First-principles data

| Crystal | Space group | Theory | Remark | ΔHf [eV atom⁻¹] | expt. |
|---|---|---|---|---|---|
| Ba2GeP2 | P21/c | PET-MAD-S 1.6 (machine-learned potential) | - | -1.0 | - |
| NiAgCu2 | R-3m | HSE06 | doubtful: it includes the strain energy of another functional's geometry | 0.2 | - |
| antifluorite Ca2Sn | - | PET-OMAD-S (machine-learned potential) | - | -0.6 | - |
| ZrPtSi | P-62m, hexagonal | r2SCAN+D3(BJ) | doubtful: it includes the strain energy of another functional's geometry | -1.2 | - |
| ordered MgS0.5Se0.5 | Pmn21, orthorhombic | PBEsol | - | -1.3 | - |
| CdGa2Se2Te2 | P1, triclinic | LDA | doubtful: it includes the strain energy of another functional's geometry | -0.4 | - |
| Ca6Cu14MgZn2Ag | R3m, rhombohedral | r2SCAN+rVV10 | doubtful: it includes the strain energy of another functional's geometry | -0.1 | - |
| ordered Rb0.75K0.25InSbH | R3m, rhombohedral | r²SCAN | - | -0.4 | - |
| Mg3Y4Ru2 | P2/m, monoclinic | SG4 | doubtful: it includes the strain energy of another functional's geometry | -0.2 | - |
| Pb2Ti3O8 | C2/m | r²SCAN | - | -2.7 | - |
| IrRh2Al3 | P4/mmm, tetragonal | r²SCAN | - | -1.1 | - |
| Mo2Pd3 | I4/mmm | PBEsol | - | -0.1 | - |
| TiTa2Nb2C4 | Cm, monoclinic | PET-OMat-S (machine-learned potential) | - | -0.7 | - |
| Zr5C2N3 | I4/mmm | LDA | doubtful: it includes the strain energy of another functional's geometry | -1.7 | - |
| In8AsP2Sb5 | Cm | PET-MAD-S 1.6+D3(BJ) (machine-learned potential) | - | -0.2 | - |
| Sc4RuZnGa2 | R-3m, rhombohedral | BEEF-vdW | doubtful: it includes the strain energy of another functional's geometry | -0.6 | - |
| ordered Mg0.5Zn0.5Ga2Se3Te | C2, monoclinic | PET-OMat-S (machine-learned potential) | - | -0.6 | - |
| Sc4Sb3S | Cmmm, orthorhombic | PET-MAD-S 1.6 (machine-learned potential) | - | -1.3 | - |
| TiV2C2 | Immm, orthorhombic | PBEsol | - | -0.7 | - |
| KBiTe2 | R-3m, rhombohedral | r2SCAN+D4 | - | -0.7 | - |
| Ag4In5 | C2/m, monoclinic | HSE06 | doubtful: it includes the strain energy of another functional's geometry | 0.0 | - |
| La3Pt4Ge2 | C2/m, monoclinic | r2SCAN+SOC | doubtful: it includes the strain energy of another functional's geometry | -1.1 | - |
| Sr5N2S2 | C2/m | HSE06 | - | -1.2 | - |
| PbCuF4 | C2/m, monoclinic | SevenNet-l3i5 (machine-learned potential) | - | -2.0 | - |
| ordered Sc3AsSe1.5S0.5 | C2, monoclinic | AM05 | doubtful: it includes the strain energy of another functional's geometry | -1.6 | - |
| SrZnOTe | P63mc, hexagonal | SevenNet-0 (machine-learned potential) | - | -1.7 | - |
| Cr5Fe3 | Cmmm, orthorhombic | SevenNet-l3i5 (machine-learned potential) | - | 0.0 | - |
| TaPd8 | I4/mmm, tetragonal | r2SCAN+SOC | doubtful: it includes the strain energy of another functional's geometry | -0.3 | - |
| In2Al2N3P | P3m1, trigonal | HSE06 | doubtful: it includes the strain energy of another functional's geometry | -0.4 | - |
| AgSnInSe3 | Cmcm, orthorhombic | r²SCAN | - | -0.4 | - |
| BaAu2SiS3Se | P1, triclinic | PET-MAD-S 1.6 (machine-learned potential) | - | -1.0 | - |
| AuCu3 | I4/mmm | OFR2 | doubtful: it includes the strain energy of another functional's geometry | 0.0 | AuCu3 (phase not stated): formation enthalpy -6.84 kcal/mol (298.15 K) |